First-principles data

* wurtzite AlN in P63mc, interstitial Al, charge -1, atom: Al with 1 N at 1.80 Å and 5 Al at 2.18 to 2.59 Å, part of the defect: PBEsol ΔSCF on r2SCAN geometries (remark: such values missed their lab check, which had only other elements) Al 2p binding energy shift with respect to the pristine bulk -2.71 eV
* gaseous SnCl2(OtBu)⁺, singlet, cation of: (tert-butoxo)dichlorotin: ωB97X-D3(BJ) (remark: the ion is at best metastable) Hirshfeld charge on Sn 0.88 e, Hirshfeld charge on each Cl atom 0.00 e, Hirshfeld partial charge of the tert-butoxo ligand 0.11 e
* diamond cubic Si in Fd-3m, interstitial N, charge 0, spin 1/2, about Cs symmetry, nucleus: Si with 1 N at 1.78 Å and 4 Si at 2.33 to 2.65 Å, 2.65 Å from the atom with the most spin: DD-PBE0 on HSE06 geometries (remark: rough, as it's sensitive to the k-mesh; the isotropic part lacks core polarization) isotropic hyperfine interaction with the ²⁹Si nucleus -18.1 MHz, anisotropic ²⁹Si hyperfine constant b (A∥ = a + 2b) -1.52 MHz
* CoSi<sub>2</sub> in Fm-3m, #225, Si-site vacancy: r2SCAN Ω<sub>rel</sub> (supercell size: 192 sites) -5.3 Å3, separation between the vacancy center and the closest cobalt atom 2.15 Å
* the reaction C2H2* → 2 CH* on Ir(111) precovered with 23.3 B per nm², 1.03 nm² cell: rev-vdW-DF2 (remark: not checked against measurements; the surface itself rearranges; the layer rearranges into a higher form than its reference, and a lower one may exist; the layer rearranges into a lower form than its reference; the search may have missed a lower arrangement of the layer) ΔE<sub>rxn</sub> (species adsorbed separately) -1.11 eV
* gaseous Nb(OH), name: hydroxoniobium: ωB97M-V//ωB97X-D3(BJ) E(cation, optimized) − E(cation, neutral geometry) -0.27 eV, E(anion, optimized) − E(anion, neutral geometry) -0.03 eV
* 3C-SiC:N (F-43m, [N] = 1.5×10²¹ cm⁻³, 3.12% of C sites), neutral dopants in a periodic supercell, undoped r2SCAN lattice parameters, without SOC: TASK on r2SCAN geometries (remark: not checked against measurements) no. of mobile electrons per dopant atom 1
* bulk Ge (Fd-3m) containing N_Ge defects at a site fraction of 0.463% (2.0×10²⁰ cm⁻³), non-SOC calculation, ordered array of neutral impurities, host at its undoped r2SCAN lattice constants, conduction band edge defined at L: r2SCAN (remark: not checked against measurements) calculated VBM-referenced mean energy of the in-gap impurity band (IB) 0.23 eV, calculated lowest energy of the dopant-induced band in the gap, referenced to the top of the valence band -0.03 eV, calculated upper limit of the impurity-induced band of gap states above the valence band maximum (VBM) 0.31 eV, filling factor of the impurity band within the energy gap 50 %, weight of the in-gap impurity states on the N site 9 %, projection of the in-gap impurity band onto the atoms adjacent to N 24 %